{"formula": "monoclinic ordered Sn1.5Si1.5N4", "sg": "Pm, #6", "case": "neutral Xe in an interstitial position (Xe_i), vs. pure elements, 28 atoms/cell", "xc": "PBEsol", "E_f [eV]": 3.45}